Simulation summary

compound, case, method, remark, change in E_ads with respect to the pristine surface (positive = less strongly bound) [eV]
NH2 on Ru(10-15) with 2.4 Me-amd nm⁻² preadsorbed, "1.69 nm² cell, Me-amd: N,N'-dimethylacetamidinate", rev-vdW-DF2, this method missed its lab check on clean surfaces; the clean surface's cell may differ in width, 0.49
Rh(EtCp)(chd) adsorbed on Rh(211) precovered with 7.9 NH per nm², "1.78 nm² cell, chd: 1,3-cyclohexadiene", RPBE//rev-vdW-DF2, "the same calculation in rev-vdW-DF2 missed its lab check on clean surfaces; an adsorbate's ring lies on the surface, and has nearly left its metal; it binds differently on the clean surface", 1.26
CH3CH2I adsorbed on Mo(110) precovered with 1.1 PhMe per nm², periodic surface cell of 1.75 square nanometres, RPBE//rev-vdW-DF2, the same calculation in rev-vdW-DF2 missed its lab check on clean surfaces; the clean surface's cell may differ in width, 0.15
HI adsorbed on Si-terminated IrSi(011) (b < a < c) precovered with 8.9 I nm⁻², periodic surface cell of 1.57 square nanometres, RPBE//rev-vdW-DF2, the same calculation in rev-vdW-DF2 missed its lab check on clean surfaces; an adsorbed state may be short-lived; it binds differently on the clean surface, -0.01